Calculations on a nanosheet of PtTe (space group R-3m) (4 layers) with DFT (r2SCAN) yield a density of states within about 0.2 eV of the Fermi level of 0.454 states/eV per atom. Calculations on Hf2ZrCN2 (space group Imm2) with SevenNet-0 (machine-learned potential) yield an energy of formation of -1.54 eV per atom. Calculations on CdZn2S3 (space group Cmc2_1) with PET-OMat-S (machine-learned potential) yield an energy of formation of -0.76 eV per atom. With DFT (r2SCAN), we obtain for the (001) SnCuAg surface (space group I4/mmm) (19.9 Å film) (remark: doubtful: it includes the strain energy of another functional's geometry) a surface energy of 0.77 J/m².